First-principles data

- oxygen vacancy near the a-HfO₂/a-Al₂O₃ interface, z = 0.5 Å into a-HfO₂ (z = 0 at interface 2), bonding neighbors: 1 Al, 3 Hf: HISS (remark: one site in one model; not converged with the cell's size; the same calculation in HSE06 missed its lab check) thermodynamic charge-state transition energy (0/-2) measured from the valence band top of amorphous HfO₂ 5.03 eV
- CH₃Cl(ads) on the mixed Si–Ti termination of C54-TiSi₂(131) (unit cell edges a < b < c): rev-vdW-DF2 shortest Cl–Ti bond length between adsorbate and surface 2.53 Å, C–H bond length in the adsorbate 1.09 Å, C–Cl bond length in the adsorbate 1.82 Å
- [Co(C₃H₅O₃)(H₂O)₅]+ (solvent: water), octahedral, quartet, ligand bound by 1 carboxyl O, protonated at alcohol O; ligand, in any protonation state: L-lactate: ωB97M-V/SMD//B3LYP-D4 with 12 explicit outer waters net intrinsic atomic orbital charge of the outer-sphere water molecules 0.26 e
- Cl adsorbed on a freestanding WSe₂ monolayer, at an adsorbate coverage of 0.66 per square nanometre: r2SCAN+rVV10 substrate deformation energy E_def,sub 0.02 eV, interaction energy between the deformed adsorbate and the deformed surface -1.00 eV, adsorption energy contribution from nonlocal vdW correlation -0.12 eV, change in zero-point vibrational energy on adsorption 0.01 eV, highest harmonic wavenumber of the adsorbate 247 cm-1
- Sn_Ga in free-standing monolayer GaS: HSE06 (remark: such sites, shapes and spins missed their lab check) total spin magnetisation (q = -1) 0.0 Bohr magnetons, Sn–S bond length to the nearest neighbor (q = -1) 2.56 Å, Bader charge on Sn (q = -1) 0.78 e
- the gas-phase abstraction IrH(CO)4 + OH → Ir(CO)4 + H2O: transition-state theory with Eckart tunneling on PBE0-D3(BJ)//ωB97X-D3(BJ) (remark: not checked against measurements; overstated, as the saddle lies below the reactants; strong spin-orbit coupling is left out) log10 of the bimolecular rate constant in cm³/(molecule·s) at 100 °C (high-pressure limit) -10.9, log10 of the bimolecular rate constant in cm³/(molecule·s) at 200 °C (high-pressure limit) -11.1, log10 of the bimolecular rate constant in cm³/(molecule·s) at 300 °C (high-pressure limit) -11.2, log10 of the bimolecular rate constant in cm³/(molecule·s) at 400 °C (high-pressure limit) -11.2
- CoSi₂(111)/3C-SiC(111) coincidence interface (Si/Si termination) containing interstitial F, solute coverage 1 atom per 1.10 nm², 9:13 coincidence cell, 13.9° rotation, SiC strained 1.5% and 1.5%: r2SCAN (remark: not checked against measurements; an idealized interface, with no sites tried inside the SiC) ΔE_FS of an interstitial solute, bulk CoSi₂ site to CoSi₂ fracture surface (negative if bound) -4.34 eV
- reaction AsCl₂(SH)(g) → AsCl₂(g) + SH(g): CCSD(T)//ωB97X-D3(BJ) (remark: not checked against measurements) BDE(0 K) 2.47 eV
- SiH4 adsorbed on bare Ru(0001), coverage 0.99 per nm², reacted: split into SiH (on Ru) and 3 × H (on Ru), 3 Si-H bonds opened: rev-vdW-DF2 shortest bond from adsorbate Si to surface Ru 2.36 Å
- gas-phase reaction AlH(CH3)Cl → AlCl + CH4: r2SCAN-D4//PBE0-D3(BJ) (remark: the same calculation in ωB97M-V missed its lab check on main-group barriers; the program warned about an electronic state) single-step activation enthalpy at 298 K 313.6 kJ mol⁻¹
- gaseous Mn(CO)3, name: tricarbonylmanganese: ωB97M-V//ωB97X-D3(BJ) 2S+1 (ground state) 4
- a shorted capacitor of polar (Pca21) ZrO2 (001) between Ta-ended TaC(111) electrodes, 8 cation planes thick, rock-salt TaC strained to fit the film, abrupt single-domain model, polarization counted from cubic fluorite: TASK on r2SCAN+rVV10 geometries (remark: the same calculation in HSE06 missed its lab check) electron Schottky barrier height with polarization pointing away from the interface 1.17 eV, Φ_n (P pointing toward the interface) 1.81 eV, E_F − E_V at the interface that the polarisation points away from 3.96 eV, depth of the valence-band maximum below the electrode Fermi level (P toward the interface) 3.33 eV
- Al3Sc (Pm-3m), Mo migration by the vacancy mechanism, on Al's site, paired with a vacancy of Al: r2SCAN (remark: not checked against measurements) E_b(solute–vacancy), with E_b > 0 for attraction 0.12 eV
- bare Cu(100), ordered monolayer of the carboxylic acid C11H5F17O2 (R-COOH → RCOO* + ½ H2, R = 1H,1H,2H,2H-perfluorodecyl), 2.63 molecules per nm², 1 per cell: rev-vdW-DF2 (remark: this kind of calculation missed its lab check; such tilts were far too large) cant angle of the chains from the surface normal 51 degrees
- In-doped tetragonal (P42/nmc) ZrO₂ with In on 6.25% of cation sites and compensating vacancies on 1.56% of O sites, film constrained in plane to the (111) net of the polar phase, biaxially strained by -2%, own lowest-energy orientation, alloy modeled by one Zr₃₀In₂O₆₃ SQS: PBEsol (remark: not checked against measurements) direction-averaged optical permittivity 5.49
- amorphous indium-zinc oxide (1:1 In:Zn), O atom (bonded to 4 In; 3.62 Å from the defect) at interstitial H (charge -1; as a hydroxyl; nearest metals Zn at 2.0 Å, In at 2.4 Å, In at 2.7 Å, In at 2.7 Å and In at 3.0 Å): r2SCAN (remark: not checked against measurements; a learned potential made the glass; metals trap two of the electrons, and in HSE06 such forms are almost never as stable as charge +1; without the cell's charged background, about 0.2 eV higher per unit of positive charge; with the core hole its sign may differ) initial-state O 1s binding energy relative to the average for oxygen in the defect-free film 0.00 eV, initial-state O 1s core-level binding energy shift relative to the same atom in the defect-free structure -0.58 eV